Simulation summary

Te(Se) (site 4 of 7) in Ta2Mo2SSe7 (space group Pm, No. 6) (1 in 14) was studied in HSE06+D3(BJ), where its D(E) averaged from about 0.4 eV below to about 0.4 eV above EF equals 0.267 states/eV per atom.